r2SCAN run on Bi2AgNa3O6 in C2 finished: ion-clamped dielectric constant (r²SCAN) = 5.40
r²SCAN+rVV10 run on ZrCuGe2 in P4/nmm finished: volumetric mass density = 7.63 g cm⁻³, decomposition energy (negative if stable) = -14 meV atom⁻¹, atomisation energy per atom = 5.09 eV/atom, N(EF) = 0.40 per eV per atom
r2SCAN run on Cs2KSrF6 in Fm-3m finished: compression modulus = 27 GPa
PBE run on Ni5Ca2B2 in R-3m finished: net magnetic moment μ = 0.0 μB per atom